Computed values

At the RPBE + harmonic transition-state theory on rescaled r²SCAN geometries and vibrations level, N migration by the interstitial mechanism in Re in P63/mmc (in the fastest direction, along [001], under 1 bar of N2, as if the solution stayed dilute and no compound formed) (remark: the same calculation in r2SCAN missed its lab check on diffusivities) shows a log10 P (permeability in atoms/m/s, T = 100 °C) of -15.6, a log10 P (permeability in atoms/m/s, T = 400 °C) of -0.2 and a log10 P (permeability in atoms/m/s, T = 800 °C) of 7.0.
According to r²SCAN+rVV10 + harmonic transition-state theory on rescaled r²SCAN geometries and vibrations, Cl migration by the interstitial mechanism in TiAl in P4/mmm (in the fastest direction, along [001], under 1 bar of Cl2, as if the solution stayed dilute and no compound formed) (remark: not checked against measurements; run without spin, though r2SCAN would give the crystal moments) has a log10 P (permeability in atoms/m/s, T = 100 °C) of -31.3, a log10 P (permeability in atoms/m/s, T = 400 °C) of -9.2 and a log10 P (permeability in atoms/m/s, T = 800 °C) of 1.1.
According to r²SCAN + harmonic transition-state theory, S_i diffusion in Ni2Al3 in P-3m1 (stable site: S in place of Ni, Ni pushed out, fastest path inside the (001) plane, 1 bar partial pressure of both H2S and H2, dilute, no compound forming) (remark: not checked against measurements; the lowest interstitial has a host atom off its site, which may take a high barrier to reach; in the undisturbed crystal it would dissolve less, bind to vacancies more strongly and perhaps move faster; one saddle of the network is mostly a move of host atoms, with an assumed prefactor; reaching this path from the most stable site may cost more) has a log10 P (permeability in atoms/m/s, T = 100 °C) of -11.2, a log10 P (permeability in atoms/m/s, T = 400 °C) of 2.7 and a log10 P (permeability in atoms/m/s, T = 800 °C) of 9.3.
At the r²SCAN+rVV10 + harmonic transition-state theory on rescaled r²SCAN geometries and vibrations level, N_i diffusion in Au in Fm-3m (p(NH3) = p(H2) = 1 bar, assuming a dilute solution and no compound formation) (remark: the same calculation in r2SCAN missed its lab check on diffusivities) shows a log10 P (permeability in atoms/m/s, T = 100 °C) of -45.0, a log10 P (permeability in atoms/m/s, T = 400 °C) of -14.2 and a log10 P (permeability in atoms/m/s, T = 800 °C) of 0.3.
At the PBEsol + harmonic transition-state theory on rescaled r²SCAN geometries and vibrations level, He migration by the interstitial mechanism in IrAl in Pm-3m (under 1 bar of He, as if the solution stayed dilute and no compound formed) (remark: not checked against measurements; the real crystal is probably full of vacancies, unlike this ideal one) shows a log10 P (permeability in atoms/m/s, T = 100 °C) of -72.0, a log10 P (permeability in atoms/m/s, T = 400 °C) of -32.4 and a log10 P (permeability in atoms/m/s, T = 800 °C) of -14.0.
At the PBEsol + harmonic transition-state theory on rescaled r²SCAN geometries and vibrations level, F_i diffusion in NbC in Fm-3m (ground state F on a C site with the C atom pushed out, 1 bar each of HF and H2, dilute limit, no compound formation) (remark: not checked against measurements; the defect's cell may have distorted, which slightly raises its energy; one saddle of the network is mostly a move of host atoms, with an assumed prefactor) shows a log10 P (permeability in atoms/m/s, T = 100 °C) of -71.3, a log10 P (permeability in atoms/m/s, T = 400 °C) of -31.8 and a log10 P (permeability in atoms/m/s, T = 800 °C) of -13.3.
At the PBEsol + harmonic transition-state theory on rescaled r²SCAN geometries and vibrations level, Br_i diffusion in MoN in Pnma (Br on the N site with that atom kicked out in the ground state, along the fastest diffusion direction, [010], at 1 bar Br2, assuming a dilute solution and no compound formation) (remark: not checked against measurements; the defect's cell may have distorted, which slightly raises its energy; the small cell strains the interstitial, raising its energy; the small cell strains the saddle, raising its energy; the barrier along one axis is at rougher settings; one hop wasn't confirmed by a DFT saddle, so a barrier may be higher; a lower path may have been missed) shows a log10 P (permeability in atoms/m/s, T = 100 °C) of -158.1, a log10 P (permeability in atoms/m/s, T = 400 °C) of -80.3 and a log10 P (permeability in atoms/m/s, T = 800 °C) of -44.1.
At the r²SCAN+rVV10 + harmonic transition-state theory on rescaled r²SCAN geometries and vibrations level, P_i diffusion in Ru2Al3 in I4/mmm (highest-D direction, (001) in-plane, exposed to PH3 and H2 each at 1 bar, Henrian behavior and no compound precipitation assumed) (remark: not checked against measurements) shows a log10 P (permeability in atoms/m/s, T = 100 °C) of -26.9, a log10 P (permeability in atoms/m/s, T = 400 °C) of -4.9 and a log10 P (permeability in atoms/m/s, T = 800 °C) of 5.5.
At the RPBE + harmonic transition-state theory on rescaled r²SCAN geometries and vibrations level, O_i diffusion in HfB2 in P6/mmm (parallel to [001], where diffusion is fastest, H2O and H2 partial pressures of 1 bar each, dilute-solution approximation, ignoring compound formation) (remark: not checked against measurements) shows a log10 P (permeability in atoms/m/s, T = 100 °C) of -53.0, a log10 P (permeability in atoms/m/s, T = 400 °C) of -20.2 and a log10 P (permeability in atoms/m/s, T = 800 °C) of -4.8.
According to PBEsol + harmonic transition-state theory on rescaled r²SCAN geometries and vibrations, B_i diffusion in ZrSi2 in Cmcm (B on the Si site with that atom kicked out in the ground state, along the fastest diffusion direction, [100], B2H6 and H2 at 1 bar each, assuming a dilute solution and no compound formation) (remark: not checked against measurements; one saddle of the network is mostly a move of host atoms, with an assumed prefactor; an unconverged hop may be higher) has a log10 P (permeability in atoms/m/s, T = 100 °C) of -16.6, a log10 P (permeability in atoms/m/s, T = 400 °C) of 3.0 and a log10 P (permeability in atoms/m/s, T = 800 °C) of 12.3.
At the r²SCAN+rVV10 + harmonic transition-state theory on rescaled r²SCAN geometries and vibrations level, F_i diffusion in TiC in Fm-3m (ground state F on a C site with the C atom pushed out, 1 bar each of HF and H2, dilute limit, no compound formation) (remark: not checked against measurements; one saddle of the network is mostly a move of host atoms, with an assumed prefactor; a lower path may have been missed) shows a log10 P (permeability in atoms/m/s, T = 100 °C) of -70.9, a log10 P (permeability in atoms/m/s, T = 400 °C) of -31.3 and a log10 P (permeability in atoms/m/s, T = 800 °C) of -12.5.
According to RPBE + harmonic transition-state theory on rescaled r²SCAN geometries and vibrations, Br_i diffusion in CoAl in Pm-3m (p(HBr) = p(H2) = 1 bar, assuming a dilute solution and no compound formation) (remark: not checked against measurements; run without spin, though r2SCAN would give the crystal moments; the small cell strains the interstitial, raising its energy; the small cell strains the saddle, raising its energy) has a log10 P (permeability in atoms/m/s, T = 100 °C) of -123.7, a log10 P (permeability in atoms/m/s, T = 400 °C) of -61.1 and a log10 P (permeability in atoms/m/s, T = 800 °C) of -31.9.